## rhombohedral W₂Rh₂C (space group R3̄m), biaxial ε∥ = -2.25%, (0001) plane
PET-OMAD-S (machine-learned potential) results
energy relative to the unstrained cell: 23.12 meV/atom
mean in-plane stress, positive in tension: -13.30 GPa

## monoclinic HfCoIr₂Si₄ (space group Pm), +3% equibiaxial strain in (001), other strain components zero
PET-MAD-S 1.6 (machine-learned potential) results
energy relative to the unstrained cell: 28.93 meV/atom
mean in-plane stress, positive in tension: 10.12 GPa

## WSSe, freestanding sheet, +0.8% in-plane biaxial strain
CHGNet 0.3.0 (machine-learned potential) results
energy relative to the unstrained cell: 1.542 meV/atom
mean in-plane stress, positive in tension: 0.934 N/m

## Mo3SSe3Te2, sheet, -0.5% biaxial strain in its plane
Stillinger-Weber (force field) results
energy relative to the unstrained cell: 0.614 meV/atom
mean in-plane stress, positive in tension: -0.610 N/m